First-principles data

Crystal  Symmetry  System  Theory  Result
IrRu₂WO₈  Cmmm, orthorhombic  -  PBEsol  unit cell dimension a 6.431 Å; lattice constant b 6.557 Å; unit-cell parameter c 6.095 Å
SnGeO₄  Cmmm, orthorhombic  (100) slab, film thickness 6.5 Å  PBE  mean nearest-neighbour (NN) spacing 1.911 Å; slab thickness d between the centres of the outermost atoms 6.344 Å; min. internuclear distance 1.807 Å
CdMg₃Li₄  R3̄m, rhombohedral  Zn_Mg defect (8-fold site), 1-in-12 replacement  r²SCAN  substitution energy -0.1 eV
MoB2  -  (11-20) film, about 11 Å thick, with Cr for the outermost Mo  rev-vdW-DF2  computed E_gap 0.0 eV